crystal & symmetry & system & method & remark & surface energy [J/m2] \\
\hline
TlAsTe2 & R3m & (11-20) surface, 10.4 Å film & DFT-PBEsol & - & 0.30 \\
Ir$_{2}$Cu$_{3}$Al$_{3}$(11$\bar{2}$0) & P3m1, No. 156 & slab thickness = 10.4 Å & DFT (LDA) & doubtful: it includes the strain energy of another functional's geometry & 2.05 \\
Ti$_{2}$NbGe$_{2}$(1 0 0) & P4/mbm, No. 127 & slab thickness = 13.6 Å & HSEsol & doubtful: it includes the strain energy of another functional's geometry & 2.75 \\
Ag$_{3}$Te(0001) & P6$_{3}$/mmc, No. 194 & slab thickness = 9.5 Å & DFT-r2SCAN & - & 0.62 \\
Al$_{2}$SiTe(1 1 0) & I$\bar{4}$2d, No. 122 & slab thickness = 10.5 Å & DFT-HSE06 & - & 0.71 \\
InGa$_{4}$NAs$_{4}$(11$\bar{2}$0) & R3m, No. 160 & slab thickness = 3.9 Å & HISS & doubtful: it includes the strain energy of another functional's geometry & 0.52 \\
FrCrSe2 & R-3m & (11-20) surface, 3.9 Å film & DFT-HSE06 & doubtful: it includes the strain energy of another functional's geometry & 0.20 \\
YScInN$_{3}$(1 0 0) & P4/nmm, No. 129 & slab thickness = 5.0 Å & PET-OMAD-S+D3(BJ) (machine-learned potential) & - & 2.83 \\